Calculated properties

compound	case	theory	result
magnesium oxide (MgO)	point defect Pb_Mg, charge +1, spin 1/2, about Oh symmetry, nucleus: Mg with 6 O at 2.06 to 2.16 Å, 3.06 Å from the atom with the most spin, mean of 12 alike	HSE	magnesium-25 quadrupole coupling constant eQV_zz/h 2.36 MHz; nuclear quadrupole coupling asymmetry η 0.32; local spin population from Voronoi analysis -0.002 electrons
α-alumina	Y_Al-Mg_Al, charge 0, spin 1/2, about C1 symmetry, nucleus: Mg with 6 O at 1.90 to 2.30 Å, part of the defect, 2.3 Å from the atom with the most spin	r2SCAN on HSE06 geometries	magnesium-25 quadrupole coupling constant eQV_zz/h 8.70 MHz; local spin population from Voronoi analysis -0.001 electrons